First-principles data

At the HISS level, CuRhPt4Al6 [I4/mmm, tetragonal] shows a near-Fermi-level density of states (DOS, window half-width ≈ 0.4 eV) of 0.265 states/eV per atom.
At the HSE06 level, GaBNP [P3m1, trigonal] (-3% equibiaxial strain in (10-10)) shows a theoretical energy band gap of 1.45 eV.